Calculated properties

Q: What does HSE12 give for InAlSeS in #62 (remark: doubtful: it includes the strain energy of another functional's geometry)?
A: The energy of mixing from InAlS2 and InAlSe2 in the Pnma structure is -15.88 meV/atom.